Computed values

MgZnO2 in P4/mmm, +2% biaxial strain in the (001) plane | PBE | mean atomic volume: 10.1 A^3/atom